DFT results

* SnSi9C2 [P3m1]: r2SCAN+rVV10 a-axis length 3.784 angstrom, unit-cell parameter c 18.18 angstrom, ρ 2.914 g/cm3, average distance from each atom to its closest neighbor 2.186 angstrom
* ZrZnCu₂Se₄ [Ama2, No. 40]: PET-OMat-S (machine-learned potential) volume per atom 21.8 Å³ per atom
* NbTaK₂O₆ [Fm-3m, No. 225]: BEEF-vdW volume per atom 13.2 Å³ per atom
* YGa3 [Pm-3m], on the lattice of YPt3: r2SCAN lowest q = 0 optical phonon frequency ν_opt (minus sign if imaginary) 97.42 1/cm
* SnFe₂ [P-3m1, No. 164]: PBEsol net magnetization 1.51 μB/atom
* Mg2VO3 [Immm]: r2SCAN electron band mass 0.39 m0
* KCdN3O6 [R3]: PBEsol heat of formation -0.74 eV per atom
* HgCN₂ [P2₁/c, No. 14], 2 GPa: r2SCAN+rVV10 directionally averaged hole effective mass (harmonic mean) 1.020 m0
* Ta2NbW8 [C2/m], at 1.5 GPa: MACE-MPA-0 (machine-learned potential) volume per atom 16.5 Å³ per atom
* SiGe₄C₃ [I-42m, No. 121], biaxially strained by +3% in the (100) plane: PBEsol volume per atom 14.5 Å³ per atom
* MnCsBr₃ [P6₃/mmc, No. 194]: r2SCAN (remark: not the ground state) net magnetization 1.00 μB/atom
* AuAgMo₁₆ [C2/m, No. 12], ε_[100] = -0.8%, uniaxial: EAM (force field) strain energy per atom 0.897 meV per atom, uniaxial normal stress (compression negative) -2.263 GPa
* TiY₃O [Pm-3m, No. 221]: LAK calculated energy gap 0.00 eV
* AgCsS₃ [C2/c, No. 15]: PBEsol directionally averaged hole effective mass (harmonic mean) 1.314 m0
* Cd₄AtI₇ [Cm, No. 8]: HSE06 calculated direct gap Eg,dir 2.868 eV
* SnTaZrS₆ [Cm, No. 8]: optB88-vdW density of states within about 0.2 eV of the Fermi energy 0.267 states/eV per atom
* Ni₃CaSi₂ [P6/mmm, No. 191]: BLYP density of states within about 0.2 eV of the Fermi energy 0.656 states/eV per atom, GH 61.85 GPa, Hill Young's modulus EH 158.0 GPa, elastic stiffness c11 171.1 GPa, elastic stiffness c12 62.35 GPa, elastic stiffness c13 92.62 GPa
* Cd₂CuC₁₀N₄O₈H₁₄Cl₄ [P-1, No. 2]: r2SCAN GH 7.42 GPa, Hill Young's modulus EH 19.61 GPa, maximum spin magnetic moment on a single atom 0.690 μ_B, VRH Poisson's ratio 0.322, isotropic aggregate VP 3.491 km s⁻¹, transverse acoustic velocity vT in polycrystalline form 1.788 km s⁻¹
* Fe₅Hf [F-43m, No. 216], biaxially strained by -1% in the (001) plane: LDA net magnetization 1.50 μB/atom
* In3Al4As4Bi3 [R3m], at 4 GPa: r2SCAN a-axis length 4.244 angstrom, unit-cell parameter c 73.35 angstrom, ρ 6.003 g/cm3, average distance from each atom to its closest neighbor 2.547 angstrom, minimum distance from In to its nearest neighbors 2.595 angstrom, first-shell In bond distance (max.) 2.847 angstrom
* W₂AlNaO₈ [P-3m1, No. 164]: AM05 (remark: doubtful) directionally averaged hole effective mass (harmonic mean) 2.411 m0
* LaRu2AsP [I4mm]: HSE06 density of states within about 0.2 eV of the Fermi energy 0.349 states/eV per atom
* CuCo₂Hf₂ [P4/mbm, No. 127]: PBEsol heat of formation -0.26 eV per atom
* Co₇Ti₃ [C2/m, No. 12], 2.5 GPa: PBEsol volume per atom 11.1 Å³ per atom